Simulation summary

The reaction SiH2CH3* → SiH(CH3)* + H* (decomposition of an adsorbed fragment; the group's H moves to a surface Si atom that is bonded to its site, and its Si atom bonds to a surface Si atom that is bonded to its site) at neighbouring atoms of two dimers in one row (Si-SiH2CH3 and Si-H) on Si(001)-(2×1) with no spectator adsorbates around the reaction site (2.36 nm² slab cell) was studied in rev-vdW-DF2//r²SCAN+rVV10 (remark: not checked against measurements; a bare dimer is flat rather than buckled in some state), where its reaction energy equals -0.11 eV. Within PBEsol + Landauer transport, Ti at the Σ5 (310)[001] symmetric tilt grain boundary in fcc Ir (substituting for Ir, 4.28 solute atoms per nm²) (remark: the same calculation in r2SCAN missed its lab check on pure metals' clean boundaries; may not be converged) is found to have a specific resistance added to the clean boundary's of 0.184 fΩ m², a specific resistance of 0.968 fΩ m², a mean electron reflection probability of 66.6 % and a Landauer conductance per area of 0.6876 ×10¹⁵ S/m². the gas-phase reaction Zr(NMe2)3(O2CH) → ZrH(NMe2)3 + CO2 was studied in PBE0-D3(BJ), where its magnitude of the transition state's imaginary frequency equals 184 cm-1, its C-H distance in the transition state (breaking bond) equals 2.010 Å, its Zr-O distance in the transition state (breaking bond) equals 2.597 Å and its Zr-H distance in the transition state (forming bond) equals 1.940 Å. Within PBEsol ΔSCF on r²SCAN+rVV10 geometries, a surface O atom (bonded to Si, and to Ru of the adsorbate; accepting an H bond from O; 0.5 Å below the adsorbate-free surface's top heavy atom) beside the adsorbed product of the step O-H* + Ru(EtCp)(dmpd) → O-Ru(EtCp)* + Hdmpd (dmpd = 2,4-dimethylpentadienyl) on hydroxylated α-cristobalite SiO2(101) (single silanols, 4.9 OH/nm²) (coverage 0.61 × 10¹⁴ cm⁻²) (remark: its lab check passed, but had no case like this; the product may have lower forms) is found to have a core-level O 1s binding energy (from the vacuum level of the adsorbate-free surface, calibrated to one measured line) of 535.97 eV and a core-level O 1s binding-energy shift (relative to the substrate's own line) of -1.97 eV. The reaction SiH3Cl(g) → SiH3* + Cl* (dissociative adsorption; SiH3 goes to the C atom and Cl to the Si atom) at an atom of a step's edge and a top atom bonded to it (bare C and bare Si) on otherwise hydrogen-covered (0001) face of 4H-SiC with bilayer steps (2.62 nm² slab cell) was studied in r²SCAN+rVV10 (remark: this method missed its lab check on barriers; no saddle was found; the barrier from the intact adsorbed state is unknown), where its activation barrier (from the start of the path) equals 0.00 eV. Within ωB97M-V//ωB97X-D3(BJ), the gas-phase ligand exchange Ru(C2H5)Cp(CO)2 + AlI3 → RuCpI(CO)2 + Al(C2H5)I2 (remark: not checked against measurements) is found to have an activation enthalpy at 298 K (from separated reactants, singlet path) of 12.4 kJ/mol. An interstitial Au atom (Au(i)) in β-silicon nitride (P63/m) (charge 0, spin 1/2, about C3h symmetry, nucleus: Si with 4 N at 1.73 to 1.74 Å, 3.96 Å from the atom with the most spin, mean of 6 alike) was studied in PBEsol on HSE06 geometries, where its net spin on the atom (in its Voronoi cell) equals 0.003 electrons. Within PBE0-D3(BJ)/SMD//B3LYP-D4 with no outer waters, the aqueous conversion of [As(HPO4)(OH)4]⁻ (trigonal bipyramidal, singlet, ligand bound by 1 phosphoryl O, protonated at phosphoryl O) to [AsO(HPO4)(OH)2]⁻ (tetrahedral, singlet, ligand bound by 1 phosphoryl O, protonated at phosphoryl O) (balanced by liquid water; ligand, in any protonation state: phosphate) (remark: not checked against measurements) is found to have a standard Gibbs energy change at 25 °C of -5.3 kJ/mol. Within PBEsol on r²SCAN+rVV10 geometries, bulk cubic (Fm-3m) HfO2 (remark: not checked against measurements) is found to have an energy relative to the bulk monoclinic (P21/c) phase of 203.4 meV per cation. Within LAK on r²SCAN geometries, an O atom (bonded to 2 In and 1 Zn; 3.81 Å from the defect) at an O vacancy (charge +2; the missing O was bonded to 2 In and 2 Zn; nearest metals Zn at 2.1 Å, In at 2.4 Å, In at 2.5 Å, Zn at 2.5 Å and In at 3.2 Å) in amorphous In-Ga-Zn oxide (In:Ga:Zn = 3:1:2) (remark: such values missed their lab check; a learned potential made the glass; the sign means little, as η is near 1) is found to have a quadrupole coupling C_Q of ¹⁷O of -3.18 MHz. Within r2SCAN, a melt-quenched MoO2 interlayer about 10 Å thick between bcc Mo(110) electrodes (most stable of 3 small samples, stacking sequence given bottom to top, close-packed rows aligned) (remark: this method missed its lab check; a learned potential made the glass; the film has reacted with the leads) is found to have a rigid work of separation (at the weakest rigid cut) of 2.99 J/m², a relaxed work of separation (at the weakest rigid cut) of 1.09 J/m², a rigid work of separation (between the lower Mo and the MoO2) of 7.33 J/m² and a rigid work of separation (between the MoO2 and the upper Mo) of 6.39 J/m². Within ωB97M-V//ωB97X-D3(BJ), the gas-phase ion-pair formation e⁻ + InMe2(OtBu) → InMe2⁺ + OtBu⁻ + e⁻ (remark: not checked against measurements) is found to have a thermochemical threshold energy at 0 K of 7.52 eV. Within HISS, vanadium substituting for In in bixbyite indium(III) oxide (Ia-3) (on In bonded to 6 O at 2.19 Å on average, magnetization 1 μB per cell at charge +1 and 2 μB per cell at charge 0) (remark: such values missed their lab check) is found to have a relaxation energy (charge +1, from the geometry of charge 0) of 1.19 eV, a Huang Rhys factor (charge +1, from the geometry of charge 0) of 22, an effective phonon energy (charge +1, along the +1/0 configuration coordinate) of 52 meV, a relaxation energy (charge 0, from the geometry of charge +1) of 1.36 eV, a Huang Rhys factor (charge 0, from the geometry of charge +1) of 27 and an effective phonon energy (charge 0, along the +1/0 configuration coordinate) of 47 meV. hydrolysis of the Ge–S bond in the GeS2 cluster model GeH2(OH)-SGeH3 by H2O in aqueous solution (pure water, 3 explicit water molecules added, via the associative pathway) was studied in r²SCAN-D4/SMD//B3LYP-D4 (remark: this method missed its lab check; no saddle was found, so a constrained structure stands in for it), where its Gibbs energy of the second transition state relative to the separated reactants (Ge-S breaks, 25 °C) equals 85.9 kJ/mol. a rearranged OH-bearing amorphous Al2O3 surface at an adsorbed HF coverage of 7.2 nm⁻² (lateral cell area of 1.11 nm²) was studied in r²SCAN+rVV10 (remark: a rebuilt layer, which a real surface needn't reach; one patch of a glass that a learned potential made), where its mean Bader charge before the modification (surface Al bonded to 1 F of the added atoms) equals 2.58 e, its mean Bader charge after the modification (surface Al bonded to 1 F of the added atoms) equals 2.60 e, its mean length of the intact back bonds to O before the modification (surface Al bonded to 1 F of the added atoms) equals 1.816 Å and its mean length of the intact back bonds to O after the modification (surface Al bonded to 1 F of the added atoms) equals 1.809 Å. Within harmonic transition-state theory on rev-vdW-DF2, the reaction SiCl3N(CH3)2* → N(CH3)2* + SiCl3* on Si/Ti-terminated C54-TiSi2(131) (axes a < b < c) (remark: this method missed its lab check on barriers; only an estimate, as no saddle converged; further bonds break past the saddle) is found to have a log10 of the forward rate constant in s⁻¹ (200 °C) of 3.7, a log10 of the forward rate constant in s⁻¹ (300 °C) of 5.4, a log10 of the forward rate constant in s⁻¹ (400 °C) of 6.6, a log10 of the backward rate constant in s⁻¹ (300 °C, per site at unit coverages) of -10.3 and a log10 of the reaction probability per collision from the gas (300 °C) of -3.2. Within PBEsol, wurtzite AlN with Sc on 41.7% of the cation sites ((0001) film at -1% biaxial strain, one quasi-random Al28Sc20N48 cell, uniform polarization reversal through the layered hexagonal structure) (remark: not checked against measurements) is found to have a switching barrier of 183.0 meV per formula unit and an energy of the reversed state relative to the start, with the dopants left in place of -2.4 meV per formula unit. Within rev-vdW-DF2, the reaction Al(CH3)2(Cp)* → Al(CH3)2* + (Cp)* on Al-terminated RuAl(100) is found to have a Al-C distance in the transition state (breaking bond) of 2.61 Å, a magnitude of the transition state's imaginary frequency (rigid slab) of 159 cm-1, a net Bader charge on the adsorbate in the transition state of -0.86 e and a zero-point correction to the forward barrier of -0.01 eV. Within r2SCAN, layered hexagonal GaN co-doped with 33.3 cat% Zn and 16.7 cat% Ta, held flat (0 GPa, Ga24Zn16Ta8N48 quasirandom supercell, single configuration) (remark: not checked against measurements) is found to have an energy relative to the wurtzite phase of 219.1 meV per formula unit. the gas-phase dissociative ionization e⁻ + MoO(NMe2) → Mo(NMe2)⁺ + O + 2 e⁻ was studied in B2GP-PLYP-D3(BJ)//ωB97X-D3(BJ) (remark: not checked against measurements), where its thermochemical threshold energy at 0 K equals 13.04 eV. Within ωB97X-D3(BJ), the pre-reaction complex of the gas-phase protolysis NbF5 + (CH3)2NNH2 → Nb(CH3N(CH3)NH)F4 + HF (S = 0) is found to have a Nb-F distance (bond that the reaction breaks) of 1.89 Å, a Nb-F Mayer bond order (bond that the reaction breaks) of 0.88, a H-N distance (bond that the reaction breaks) of 1.02 Å, a H-N Mayer bond order (bond that the reaction breaks) of 0.97, a Nb-N distance (bond that the reaction forms) of 2.36 Å and a Nb-N Mayer bond order (bond that the reaction forms) of 0.43. Within r²SCAN+rVV10 on rescaled rev-vdW-DF2 geometries, substitutional H at the Si site 4.4 Å below the Co/Si-terminated CoSi(100) surface (H sits at the side of the vacancy, whose formation is included) (remark: the same calculation in rev-vdW-DF2 missed its lab check on pure metals; the slab may have a lower magnetic state; the clean slab may be magnetic) is found to have a substitution energy (H taken from gaseous ½ H2, Si returned to solid Si) of 2.15 eV. the reaction ring-C6* → chain-C6* on Si-terminated tetragonal MoSi2(112) (chain-C6: a chain of bare carbon atoms, ring-C6: a ring of bare carbon atoms) was studied in harmonic transition-state theory on optB88-vdW//rev-vdW-DF2 (remark: the same calculation in rev-vdW-DF2 missed its lab check on barriers; a pose that displaces a surface atom is lower; the surface itself rearranges), where its log10 of the forward rate constant in s⁻¹ (200 °C) equals 4.9, its log10 of the forward rate constant in s⁻¹ (300 °C) equals 6.3 and its log10 of the forward rate constant in s⁻¹ (400 °C) equals 7.4. A free-standing 2.34 nm thick (010) film of NiSi (Pnma) (14 atomic layers, 300 K, current along [001]) was studied in PBEsol on rescaled r²SCAN geometries (remark: not checked against measurements), where its ballistic conductance per width equals 12.7 G₀/nm, its ballistic conductance per cross-sectional area equals 0.422 ×10¹⁵ S/m², its ratio to the bulk's ballistic conductance per area equals 0.826 and its ratio to the bulk's conductivity (at the same constant relaxation time) equals 0.589.